Crystal & Space group & Case & Method & Remark & Result \\
\hline
monoclinic Pd-Pt-Ni compound Pd₂Pt₂Ni₇ & C2/m & - & EAM (force field) & - & lowest optical phonon at the zone centre (negative if imaginary) 63.90 cm⁻¹ \\
orthorhombic Hf-Zr-Ru-Sn compound Hf₂Zr₄RuSn₂ & Amm2 & - & r2SCAN & - & lowest optical phonon at the zone centre (negative if imaginary) 72.70 cm⁻¹ \\
tetragonal Cd-Ta-Ni compound CdTaNi₂ & P4/mmm & - & SevenNet-l3i5 (machine-learned potential) & - & lowest optical phonon at the zone centre (negative if imaginary) 66.46 cm⁻¹ \\
LaSc4Ga5 & P4/mmm & - & PET-OMAD-S (machine-learned potential) & - & lowest optical phonon at the zone centre (negative if imaginary) 58.68 cm⁻¹ \\
trigonal cesium potassium zinc arsenide CsKZn₂As₂ & P-3m1 & - & BLYP & - & lowest optical phonon at the zone centre (negative if imaginary) 35.40 cm⁻¹ \\
Pd4NiAuIn6 & I4/mmm & - & PBEsol & - & lowest optical phonon at the zone centre (negative if imaginary) 15.86 cm⁻¹ \\
cubic Cu₃PO₄ & P-43m & - & MACE-MPA-0 (machine-learned potential) & - & lowest optical phonon at the zone centre (negative if imaginary) -106.1 cm⁻¹ \\
hexagonal niobium molybdenum carbide NbMoC₂ & P-6m2 & - & PBEsol & - & lowest optical phonon at the zone centre (negative if imaginary) 188.3 cm⁻¹ \\
tetragonal SnSiSe & P4/nmm & - & PBEsol & - & lowest optical phonon at the zone centre (negative if imaginary) 27.40 cm⁻¹ \\
orthorhombic titanium vanadium carbide TiV₂C₂ & Immm & - & MACE-MPA-0 (machine-learned potential) & - & lowest optical phonon at the zone centre (negative if imaginary) 162.7 cm⁻¹ \\
rhombohedral CdGeCl₆ & R-3 & - & PBEsol & - & lowest optical phonon at the zone centre (negative if imaginary) 64.16 cm⁻¹ \\
rhombohedral Ga₂SeTe₂ & R-3m & - & r2SCAN+rVV10 & doubtful: it relaxed to a cell whose proportions differ from the given one's by over 8% & lowest optical phonon at the zone centre (negative if imaginary) -99.96 cm⁻¹ \\
orthorhombic W-Ru-Cu compound W₂Ru₅Cu & Amm2 & - & HSE06 & - & lowest optical phonon at the zone centre (negative if imaginary) 92.82 cm⁻¹ \\
tetragonal Y-Pd-Mg compound Y₃PdMg₂ & P4/mmm & - & PET-OMat-S (machine-learned potential) & - & lowest optical phonon at the zone centre (negative if imaginary) 64.76 cm⁻¹ \\
tetragonal cesium lanthanum tin oxide CsLaSn₂O₆ & P4/mmm & - & SevenNet-0 (machine-learned potential) & - & lowest optical phonon at the zone centre (negative if imaginary) -30.64 cm⁻¹ \\
triclinic C₁₀H₁₆N₂O₂ & P-1 & at 1 GPa & rVV10 & doubtful: the cell isn't fully relaxed & lowest optical phonon at the zone centre (negative if imaginary) 76.06 cm⁻¹ \\
tetragonal potassium calcium titanium oxide KCaTi₂O₆ & P4/mmm & - & SevenNet-0 (machine-learned potential) & - & lowest optical phonon at the zone centre (negative if imaginary) -142.3 cm⁻¹ \\
tetragonal Ti-Ni-Ag compound Ti₄NiAg & P4/mmm & - & HSE06 & - & lowest optical phonon at the zone centre (negative if imaginary) 96.57 cm⁻¹ \\
orthorhombic TiHf₂SiO₈ & Cmm2 & -2% biaxial strain in the (001) plane & PBEsol & - & lowest optical phonon at the zone centre (negative if imaginary) -62.45 cm⁻¹; mean electronic relative permittivity 5.266; long-wavelength refractive index (mean over directions) 2.295 \\
hexagonal Ba-Ag compound BaAg₂ & P6/mmm & - & PET-OMAD-S (machine-learned potential) & - & lowest optical phonon at the zone centre (negative if imaginary) 69.31 cm⁻¹ \\
tetragonal potassium aluminum hydride K₂AlH₅ & P4/mmm & - & PET-OMat-S (machine-learned potential) & - & lowest optical phonon at the zone centre (negative if imaginary) 93.13 cm⁻¹ \\
Xe & P63/mmc & - & PET-OMat-S+D3(BJ) (machine-learned potential) & - & lowest optical phonon at the zone centre (negative if imaginary) 16.67 cm⁻¹ \\
tetragonal Nb-Mn-Pd compound Nb₂MnPd₉ & P4/mmm & - & PET-OMat-S (machine-learned potential) & - & lowest optical phonon at the zone centre (negative if imaginary) 72.58 cm⁻¹ \\
tetragonal rubidium lithium zinc telluride RbLiZnTe₂ & I-4m2 & - & r2SCAN & - & lowest optical phonon at the zone centre (negative if imaginary) 58.41 cm⁻¹ \\
Al5PAs3Sb & Imm2 & - & GFN1-xTB (tight binding) & - & lowest optical phonon at the zone centre (negative if imaginary) -27.06 cm⁻¹ \\
monoclinic Ta-Ni-Mo compound TaNi₂Mo₈ & C2/m & - & SevenNet-l3i5 (machine-learned potential) & - & lowest optical phonon at the zone centre (negative if imaginary) 86.17 cm⁻¹ \\
monoclinic Ir-Ni-Cu-Al compound IrNiCu₃Al₅ & Cm & - & PET-OMat-S (machine-learned potential) & - & lowest optical phonon at the zone centre (negative if imaginary) 94.53 cm⁻¹ \\
tetragonal Ti-W-Al compound Ti₂WAl₂ & P4/mbm & - & r2SCAN & - & lowest optical phonon at the zone centre (negative if imaginary) 73.93 cm⁻¹ \\
cubic tin titanium fluoride SnTiF₆ & Fm-3m & - & SevenNet-0 (machine-learned potential) & - & lowest optical phonon at the zone centre (negative if imaginary) -47.65 cm⁻¹ \\
TaNbW6 & Cmmm & - & PBEsol & - & lowest optical phonon at the zone centre (negative if imaginary) 145.2 cm⁻¹ \\
monoclinic C₆HBr₂N₃O₆ & C2 & at 1.5 GPa & HSE06+D3(BJ) & - & lowest optical phonon at the zone centre (negative if imaginary) 46.77 cm⁻¹ \\
LaCuAuGa2 & I-4m2 & - & PET-OMAD-S (machine-learned potential) & - & lowest optical phonon at the zone centre (negative if imaginary) 31.16 cm⁻¹ \\